Simulation summary

gas-phase reaction Zr(NMe2)3(OMe) → Zr(NMe2)2(OMe) + NMe2 by r²SCAN-D4//PBE0-D3(BJ) (remark: not checked against measurements) -> bond dissociation enthalpy (BDE) at 298 K 337.7 kJ mol⁻¹
gas-phase reaction AlF3(NH3) → AlF3 + NH3 by ωB97M(2)//PBE0-D3(BJ) (remark: this method missed its lab check) -> bond dissociation enthalpy (BDE) at 298 K 163.8 kJ mol⁻¹
gas-phase reaction InHF2 → InHF + F by ωB97M-V//PBE0-D3(BJ) (remark: not checked against measurements) -> bond dissociation enthalpy (BDE) at 298 K 467.6 kJ mol⁻¹, G(products) − G(reactants) at 298 K and 1 bar 427 kJ mol⁻¹, G(products) − G(reactants) at 500 K and 1 bar 399 kJ mol⁻¹, G(products) − G(reactants) at 700 K and 1 bar 371 kJ mol⁻¹
gas-phase reaction Cu(acac)(PEt3) → Cu(acac) + PEt3, acac: acetylacetonato by ωB97M-V//PBE0-D3(BJ) (remark: this method missed its lab check) -> bond dissociation enthalpy (BDE) at 298 K 176.3 kJ mol⁻¹, G(products) − G(reactants) at 298 K and 1 bar 129 kJ mol⁻¹, G(products) − G(reactants) at 500 K and 1 bar 93 kJ mol⁻¹, G(products) − G(reactants) at 700 K and 1 bar 58 kJ mol⁻¹
gas-phase reaction Ti(NMe2)4(OMe2) → Ti(NMe2)4 + Me2O by CCSD(T)//PBE0-D3(BJ) (remark: not checked against measurements; a ligand is only loosely held) -> bond dissociation enthalpy (BDE) at 298 K 15.3 kJ mol⁻¹
gas-phase reaction YCp2(OiPr) → YCp2 + OiPr by ωB97M(2)//PBE0-D3(BJ) (remark: not checked against measurements) -> bond dissociation enthalpy (BDE) at 298 K 485.7 kJ mol⁻¹
the gas-phase reaction Hf(NMe2)3(OH) → Hf(NMe2)2(OH) + NMe2 by r²SCAN-D4//PBE0-D3(BJ) (remark: not checked against measurements) -> bond dissociation enthalpy (BDE) at 298 K 360.3 kJ mol⁻¹
gas-phase reaction Fe(CO)4(NCMe) → Fe(CO)3(NCMe) + CO, NCMe: acetonitrile by ωB97M-V//PBE0-D3(BJ) (remark: this method missed its lab check; unsure, as CCSD(T) disagrees; a ground state's spin is unsure) -> bond dissociation enthalpy (BDE) at 298 K 95.5 kJ mol⁻¹, G(products) − G(reactants) at 298 K and 1 bar 38 kJ mol⁻¹, G(products) − G(reactants) at 500 K and 1 bar -1 kJ mol⁻¹, G(products) − G(reactants) at 700 K and 1 bar -40 kJ mol⁻¹
the gas-phase reaction Ir(allyl)(CO)3 → Ir(CO)3 + allyl by ωB97M(2)//PBE0-D3(BJ) (remark: not checked against measurements) -> bond dissociation enthalpy (BDE) at 298 K 298.0 kJ mol⁻¹
the gas-phase reaction AgCl(py) → AgCl + pyridine, py: pyridine by ωB97M(2)//PBE0-D3(BJ) (remark: not checked against measurements) -> bond dissociation enthalpy (BDE) at 298 K 138.8 kJ mol⁻¹
gas-phase reaction Zn(GeH3)Cl → ZnCl + GeH3 by ωB97M(2)//PBE0-D3(BJ) -> bond dissociation enthalpy (BDE) at 298 K 294.5 kJ mol⁻¹
gas-phase reaction Zr(NMe2)(OMe)3 → Zr(NMe2)(OMe)2 + OMe by CCSD(T)//PBE0-D3(BJ) (remark: not checked against measurements) -> bond dissociation enthalpy (BDE) at 298 K 470.1 kJ mol⁻¹
gas-phase reaction SbPhCl2 → SbCl2 + Ph by r²SCAN-D4//PBE0-D3(BJ) (remark: not checked against measurements) -> bond dissociation enthalpy (BDE) at 298 K 260.0 kJ mol⁻¹
gas-phase reaction ReCp(CO)2(PMe3) → ReCp(CO)(PMe3) + CO by CCSD(T)//PBE0-D3(BJ) (remark: not checked against measurements; a ground state's spin is unsure) -> bond dissociation enthalpy (BDE) at 298 K 299.0 kJ mol⁻¹
gas-phase reaction Pt(Me-amd)2 → Pt(Me-amd) + Me-amd, Me-amd: N,N'-dimethylacetamidinato by ωB97M(2)//PBE0-D3(BJ) (remark: not checked against measurements) -> bond dissociation enthalpy (BDE) at 298 K 480.0 kJ mol⁻¹
gas-phase reaction Ti(NMe2)3(Me-amd) → Ti(NMe2)2(Me-amd) + NMe2, Me-amd: N,N'-dimethylacetamidinato by ωB97M(2)//PBE0-D3(BJ) (remark: not checked against measurements) -> bond dissociation enthalpy (BDE) at 298 K 285.6 kJ mol⁻¹
gas-phase reaction P(NCO)3 → P(NCO)2 + NCO by r²SCAN-D4//PBE0-D3(BJ) (remark: not checked against measurements) -> bond dissociation enthalpy (BDE) at 298 K 335.9 kJ mol⁻¹
gas-phase reaction Ga(NH2)3 → Ga(NH2)2 + NH2 by ωB97M-V//PBE0-D3(BJ) (remark: not checked against measurements) -> bond dissociation enthalpy (BDE) at 298 K 374.0 kJ mol⁻¹, G(products) − G(reactants) at 298 K and 1 bar 323 kJ mol⁻¹, G(products) − G(reactants) at 500 K and 1 bar 289 kJ mol⁻¹, G(products) − G(reactants) at 700 K and 1 bar 256 kJ mol⁻¹
the gas-phase reaction YCp2(tBu) → YCp2 + tBu by ωB97M-V//PBE0-D3(BJ) (remark: not checked against measurements) -> bond dissociation enthalpy (BDE) at 298 K 248.4 kJ mol⁻¹, G(products) − G(reactants) at 298 K and 1 bar 187 kJ mol⁻¹, G(products) − G(reactants) at 500 K and 1 bar 144 kJ mol⁻¹, G(products) − G(reactants) at 700 K and 1 bar 103 kJ mol⁻¹
gas-phase reaction CoCp(CO)2 → CoCp(CO) + CO by ωB97M(2)//PBE0-D3(BJ) (remark: this method missed its lab check; far from the other functionals) -> bond dissociation enthalpy (BDE) at 298 K 299.4 kJ mol⁻¹
gas-phase reaction AlMe3(thf) → AlMe3 + THF, thf: tetrahydrofuran by ωB97M(2)//PBE0-D3(BJ) (remark: this method missed its lab check) -> bond dissociation enthalpy (BDE) at 298 K 94.2 kJ mol⁻¹
the gas-phase reaction HfCp2F2 → HfCp2F + F by CCSD(T)//PBE0-D3(BJ) (remark: not checked against measurements) -> bond dissociation enthalpy (BDE) at 298 K 609.9 kJ mol⁻¹
gas-phase reaction ReCp(vtms)(CO)2 → ReCp(vtms)(CO) + CO, vtms: vinyltrimethylsilane by ωB97M(2)//PBE0-D3(BJ) (remark: not checked against measurements) -> bond dissociation enthalpy (BDE) at 298 K 209.6 kJ mol⁻¹
gas-phase reaction SnHBr3 → SnHBr2 + Br by r²SCAN-D4//PBE0-D3(BJ) -> bond dissociation enthalpy (BDE) at 298 K 300.7 kJ mol⁻¹